Computed values

Within PET-OMat-S (machine-learned potential), a neutral Cu-on-P antisite (10-fold site) in Cu2RbCs3P2 in Pm (supercell size: 32 atoms, reference: pure elements) is found to have a formation energy of 3.16 eV.

A neutral Ge-on-Rh antisite (site 1 of 3) in Rh4La2Ge3Si in P-4m2 (supercell size: 40 atoms, reference: pure elements) was studied in r²SCAN+SOC (remark: doubtful: it includes the strain energy of another functional's geometry), where its formation energy equals 1.68 eV.